DFT results

crystal	space group	system	functional	remark	atomic spin population (Voronoi partitioning) [electrons]	N_s↑ − N_s↓ in the atom's PAW sphere [electrons]	site-projected net spin of p character (PAW sphere) [electrons]	N_d↑ − N_d↓ in the atom's PAW sphere [electrons]
ZrSiO4	I41/amd	N on O's site, charge +2, spin 1/2, about C1 symmetry, nucleus: Si with 4 O at 1.60 to 1.78 Å, 2.58 Å from the atom with the most spin	HSE06 hybrid DFT	a lower, rearranged state exists	0.011	0.003	0.008	0.003